First-principles data

| compound | space group | method | molecular CH4 adsorption energy (DFT, r2SCAN) [eV] |
|---|---|---|---|
| tetragonal RuLaSi(001) surface | P4/nmm | r²SCAN | -0.11 |